Computed values

Task: estimate the r2SCAN+rVV10 result for a surface O atom (bonded to 2 Ga, and to Ga of the adsorbate; 1.8 Å below the adsorbate-free surface's top heavy atom) beside the adsorbed product of the step O-GaMe2* + N2O → O-GaMe(OMe)* + N2 (earlier: GaMe3 binds at O-H and loses Me as CH4) on OH-covered β-Ga2O3(010) (terminal hydroxyl density 5.8 nm⁻², bridging hydroxyl density 5.8 nm⁻²) (adsorption density 0.73 nm⁻²) (remark: the product may have lower forms).
Answer: shortest O–Ga bond length 1.86 Å, length of the longest oxygen–gallium bond 1.92 Å and bond length between surface O and adsorbate Ga 1.84 Å